Simulation summary

ωB97M-V/SMD//B3LYP-D4 gives the transition state in the aqueous cleavage of the Hf-O bond of Hf(OH)2F-OHf(OH)3 (a cluster model of HfO2) by OH⁻ (3 further explicit waters, etchant at 1 mol/L, hydrolysis; at this point: Hf-O breaks) a Wiberg bond index of the Hf–O bond to the leaving group of 0.07, a partial charge on the central Hf from IAO population analysis of 1.80 e and an IAO charge on the leaving O of -0.90 e. ωB97M-V/SMD//B3LYP-D4 predicts that transition state 2 of the aqueous-phase Hf(OH)3-OHf(OH)3 + HF reaction (Hf–O scission, cluster model of HfO2) (3 further explicit waters, etchant at 1 mol/L, a path on which the metal first binds the new group; at this point: Hf-O breaks and H transfer) has a Wiberg bond index of the Hf–O bond to the leaving group of 0.07, a partial charge on the central Hf from IAO population analysis of 1.81 e and an IAO charge on the leaving O of -0.85 e. ωB97M-V/SMD//B3LYP-D4 gives the first transition state in the aqueous cleavage of the Hf-O bond of HfF3-OSi(OH)3 (a cluster model of a silicate of Hf) by HF2⁻ (3 further explicit waters, etchant at 1 mol/L, a path on which the metal first binds the new group; at this point: Hf-F forms) a Wiberg bond index of the Hf–O bond to the leaving group of 0.70, a partial charge on the central Hf from IAO population analysis of 1.85 e, an IAO charge on the leaving O of -0.98 e and a Hf-F Wiberg bond order (forming bond) of 0.10. ωB97M-V/SMD//B3LYP-D4 predicts that the third transition state in the aqueous cleavage of the Hf-O bond of Hf(OH)3-OSi(OH)3 (a cluster model of a silicate of Hf) by HF2⁻ (3 further explicit waters, etchant at 1 mol/L, a path on which the metal first binds the new group; at this point: 2 H transfers) has a Wiberg bond index of the Hf–O bond to the leaving group of 0.40, a partial charge on the central Hf from IAO population analysis of 1.78 e and an IAO charge on the leaving O of -0.94 e. ωB97M-V/SMD//B3LYP-D4 gives the second intermediate in the aqueous cleavage of the Hf-O bond of Hf(OH)3-OSi(OH)3 (a cluster model of a silicate of Hf) by H3PO4 (3 further explicit waters, etchant at 1 mol/L, a path on which the metal first binds the new group; at this point: with the bond whole and a new group other than water on the metal) a Wiberg bond index of the Hf–O bond to the leaving group of 0.31, a partial charge on the central Hf from IAO population analysis of 1.75 e and an IAO charge on the leaving O of -0.87 e. ωB97M-V/SMD//B3LYP-D4 predicts that the fourth transition state in the aqueous cleavage of the Hf-O bond of Hf(OH)3-OZr(OH)3 (a cluster model of doped or mixed HfO2) by HF2⁻ (3 further explicit waters, etchant at 1 mol/L, a path on which the metal first binds the new group; at this point: Hf-O breaks) has a Wiberg bond index of the Hf–O bond to the leaving group of 0.06, a partial charge on the central Hf from IAO population analysis of 1.83 e and an IAO charge on the leaving O of -0.88 e. ωB97M-V/SMD//B3LYP-D4 gives the second intermediate in the aqueous cleavage of the Hf-O bond of HfF3-OSi(OH)3 (a cluster model of a silicate of Hf) by F⁻ (3 further explicit waters, etchant at 1 mol/L, a path on which the metal first binds the new group; at this point: with the bond whole and a new group other than water on the metal) a Wiberg bond index of the Hf–O bond to the leaving group of 0.31, a partial charge on the central Hf from IAO population analysis of 1.86 e and an IAO charge on the leaving O of -0.87 e. ωB97M-V/SMD//B3LYP-D4 predicts that the fourth transition state in the aqueous cleavage of the Hf-O bond of Hf(OH)3-OZr(OH)3 (a cluster model of doped or mixed HfO2) by H3PO4 (3 further explicit waters, etchant at 1 mol/L, a path on which the metal first binds the new group; at this point: 2 H transfers) has a Wiberg bond index of the Hf–O bond to the leaving group of 0.30, a partial charge on the central Hf from IAO population analysis of 1.72 e and an IAO charge on the leaving O of -0.75 e.